Simulation summary

According to r2SCAN on HSE06 geometries, the boron–hafnium complex (B_Si–Hf_Si) in α-quartz SiO2 (P3_221, No. 154) (charge 0, spin 1/2, about C1 symmetry, nucleus: B with 4 O at 1.40 to 1.49 Å, part of the defect, 1.48 Å from the atom with the most spin) (remark: in a test radical the isotropic part was over 25% off the all-electron value) has an isotropic ¹¹B hyperfine coupling constant of -21.6 MHz and a b(¹¹B) (A∥ = a + 2b) of -2.63 MHz.
According to r2SCAN+rVV10, the band of the rock of CH2 bonded to C and three Mo (one mode per cell) at the reacting site before the step Et* + H* → C2H6 (earlier: C2H6 dissociates at a bond to H) on bare molybdenum (110) substrate (cell covering 1.1 square nanometres) (remark: not checked against measurements) has an absolute IR intensity A per cell (E-field perpendicular to the surface) of 0.0 km/mol.
According to optB88-vdW//rev-vdW-DF2, Ni(PF3)4 adsorbed on Ni/Si-terminated NiSi(111) precovered with 2.6 N(CH3)2 per nm² (1.54 nm² cell) (remark: the same calculation in rev-vdW-DF2 missed its lab check on clean surfaces) has a ΔE_ads (negative for stable adsorption) of -0.75 eV and an adsorption energy relative to that on the clean surface (positive = destabilized) of -0.01 eV.
According to r2SCAN+rVV10, a surface Al atom (bonded to 7 Al, and to C of the adsorbate; 0.3 Å above the adsorbate-free surface's top heavy atom) beside the adsorbed product of the step CoCp2 → Co(C5H5)* + C5H5* on bare Al(111) slab (adsorbate coverage of 0.91 per nm²) (remark: the product may have lower forms) has a smallest bond length d(Al–Al) of 2.76 Å, a length of the longest aluminum–aluminum bond of 2.99 Å and an interatomic distance of the Al-C bond (substrate to adsorbate) of 2.31 Å.